Computed values

## amorphous InGaZnO4 cooled from the melt at 270 K/ps, Zn atom (bonded to 4 O; 2.67 Å from the defect) at an O vacancy holding one H (charge +1; as H on metal; the missing O was bonded to 1 In, 1 Ga and 1 Zn; nearest metals Ga at 2.0 Å, In at 2.1 Å, Zn at 2.7 Å, In at 3.1 Å and Ga at 3.4 Å)
r²SCAN results
remark: not checked against measurements; a learned potential made the glass; without the cell's charged background, about 0.2 eV higher per unit of positive charge; with the core hole its sign may differ
initial-state ΔBE(Zn 1s) vs. the Zn mean in the defect-free film: 0.40 eV
change in the atom's initial-state Zn 1s binding energy on introducing the defect: 0.52 eV

## amorphous SiO2 with 4.1 OH per nm², dicarbonyl(cyclopentadienyl)(ethyl)ruthenium adsorbed on a full inhibitor layer of (dimethylamino)trimethylsilane (bound by SiMe3(NMe2) + H* → SiC3H9* + C2H7N; 2.8 per nm²), less one molecule per cell,, 1.45 nm² cell
transition-state theory on rev-vdW-DF2//r²SCAN+rVV10 results
remark: not checked against measurements; one patch of a glass that a learned potential made; the slab has a lower form; with estimated vibrations
Arrhenius parameter Ea of molecular desorption at 250 °C: 0.56 eV
150 °C rate constant for desorption as the intact molecule, as log10(k/s⁻¹): 11.3
250 °C rate constant for desorption as the intact molecule, as log10(k/s⁻¹): 12.6